First-principles data

| Crystal | System | Method | Remark | Ground-state partial charge on C from Bader analysis [e] | Bader atomic charge q(C) in the core-hole final state, hole charge counted [e] | Bader electrons gained by the adsorbate upon core-hole creation (overestimates the charge transfer) | Range of initial-state C 1s core-level shifts among like atoms (max − min) [eV] |
|---|---|---|---|---|---|---|---|
| a-SiO2 functionalized with OH at 4.1 groups/nm² | C atom (in C2H6Si; bonded to 3 H and Si; one of 2 alike) of the adsorbed product of the step O-H* + O-SiMe2(NMe2)* → (O)2SiMe2* + HNMe2 (earlier: SiMe2(NMe2)2 binds at O-H and loses NMe2 as HNMe2), coverage 0.69 per nm² | r²SCAN on r²SCAN+rVV10 geometries | one small patch, and a learned potential made the glass; the surface is metastable, as it has a lower form; the product may have lower forms | -0.81 | -1.41 | 0.11 | 0.22 |